DFT results

At the r2SCAN+rVV10 level, TlOBr (R-3m) (orbitals: Br O Tl) shows a share of Tl p at the bottom of a free layer's empty states of 0.0 %.